DFT results

At the r2SCAN meta-GGA level, fcc Fe (Fm-3m) (uniaxial strain ∥ [110]: -1%) shows a density of states within about 0.2 eV of the Fermi level of 0.805 states/eV per atom, a mean Fermi velocity of 4.546 10⁵ m/s, a spin polarisation near the Fermi level of -66.85 %, a largest spin moment on one atom of 2.840 μB, an energy relative to the unstrained cell of -15.73 meV/atom and a uniaxial stress, positive in tension of 7.617 GPa. Experimentally, unstrained Fe (γ, Fm-3m) has an ordered moment of 0.7 μB (for Fe, neutron diffraction).
According to HSE06 hybrid DFT, Ca2Au3P (R-3m) (fixed Ca2Rh3P cell) has a density of states within about 0.2 eV of the Fermi level of 0.272 states/eV per atom.
According to r2SCAN meta-GGA, SmSF (P4/nmm) has a density of states within about 0.2 eV of the Fermi level of 0.788 states/eV per atom, a spin polarisation near the Fermi level of 98.84 % and a largest spin moment on one atom of 4.989 μB.
At the v2-sregTM level, YGa4 (P21/m) shows a density of states within about 0.2 eV of the Fermi level of 0.254 states/eV per atom.
According to HSE03, Ru7Co (Fm-3m) has a density of states within about 0.2 eV of the Fermi level of 0.845 states/eV per atom, an elastic constant C11 of 566.5 GPa and an elastic constant C12 of 228.6 GPa.
According to DFT (PBEsol), IrSi (P21/c) ((001) biaxial strain, ε = +1.2%) has a density of states within about 0.2 eV of the Fermi level of 0.088 states/eV per atom, an energy relative to the unstrained cell of 4.722 meV/atom and a mean in-plane stress, positive in tension of 4.599 GPa.
At the v2-sregTM level, Fe4NiGa5 (P4/mmm) shows a density of states within about 0.2 eV of the Fermi level of 0.888 states/eV per atom, a spin polarisation near the Fermi level of -61.59 % and a largest spin moment on one atom of 0.941 μB.
At the DFT-LDA level, Au2Al2C3 (R3m) (at 1.5 GPa) shows a density of states within about 0.2 eV of the Fermi level of 0.406 states/eV per atom.